DFT results

AlYN₂ in No. 156 by PW91 (remark: doubtful: it includes the strain energy of another functional's geometry) → formation energy -1.29 eV/atom
K2CdZnP2 in P-6m2 by r2SCAN → CBM effective mass 0.11 mₑ
antiperovskite PbCa₃O by PBE → calculated E_g 0.00 eV
TiSi₂O₆ in No. 21, under uniaxial strain of -0.8% in the [010] direction by HSEsol → calculated E_g 5.86 eV
NbSe2, sheet, +1.5% biaxial strain in its plane by GFN1-xTB (tight binding) (remark: without LO-TO splitting) → ω_max(Γ) 251 cm^-1
WSTe, sheet, +0.5% biaxial strain in its plane by PET-MAD-S 1.6+D3(BJ) (machine-learned potential) → lowest optical phonon frequency at Γ (imaginary shown as negative) 149.6 cm^-1
PbGeSeS₃ in No. 1 by HSE06@PBE → calculated E_g^dir 1.459 eV
Nb, at a pressure of 2 GPa by PBE → B_0 181 GPa [measured: Nb (Im-3m) at ambient pressure: bulk modulus = 170 GPa (polycrystal, 293 K)]